DFT results

Ta$_2$NbV$_2$N$_5$ (P3m1), molybdenum substitutional on vanadium (Mo$_\text{V}$) (site 1 of 2), 1 in 8 by r2SCAN+SOC → density of states within about 0.4 eV of the Fermi level 0.109 states/eV per atom
Ba$_2$Au$_4$ZnGe$_3$ (P-4m2) by mBEEF → density of states within about 0.4 eV of the Fermi level 0.410 states/eV per atom
TiCu$_3$Al$_2$ (P6$_3$/mmc), neutral aluminum vacancy defect (Vac$_\text{Al}$), 48-atom cell by DFT (PBEsol) → density of states within about 0.4 eV of the Fermi level 0.507 states/eV per atom
Pd$_6$SnBi$_2$ (Cm) by r2SCAN+SOC → density of states within about 0.4 eV of the Fermi level 0.364 states/eV per atom
Ti$_4$SbN$_2$S (P-6m2), neutral antimony vacancy defect (Vac$_\text{Sb}$), 32-atom cell by r2SCAN meta-GGA (remark: doubtful: the average over energy may be far from the value at the Fermi level itself, and can even change the other way) → density of states within about 0.4 eV of the Fermi level 0.529 states/eV per atom
CaMg6In4 (P-6m2), neutral Mg vacancy (11-fold site), 33-atom cell by DFT (PBEsol) → density of states within about 0.4 eV of the Fermi level 0.386 states/eV per atom
Hf$_2$S$_2$SeTe (P1), neutral lithium interstitial (Li$_\text{i}$), 24-atom cell by HSE06+D3(BJ) → density of states within about 0.4 eV of the Fermi level 0.222 states/eV per atom
Pt$_3$S$_2$Se$_2$Te$_2$ (Cm), neutral sulfur self-interstitial (S$_\text{i}$), 36-atom cell by r2SCAN+rVV10 → density of states within about 0.4 eV of the Fermi level 0.232 states/eV per atom
Sc$_2$BiO$_2$ (I4/mmm) by DFT-LDA → density of states within about 0.4 eV of the Fermi level 0.133 states/eV per atom
Pt$_2$In$_3$ (P-3m1), nickel substitutional on indium (Ni$_\text{In}$) (11-fold site), 1 in 18 by DFT (PBEsol) → density of states within about 0.4 eV of the Fermi level 0.352 states/eV per atom
Nb$_2$WAlC$_2$ (P3m1), chromium substitutional on tungsten (Cr$_\text{W}$) (3-fold site), 1 in 8 by HSE12s (remark: doubtful: the cells may differ in a second way, such as a distortion that only some of them made, so their differences needn't come from the stated change) → density of states within about 0.4 eV of the Fermi level 0.331 states/eV per atom
ordered Ge$_{0.5}$Si$_{3.5}$C (R3m) by GFN1-xTB (tight binding) → density of states within about 0.4 eV of the Fermi level 0.089 states/eV per atom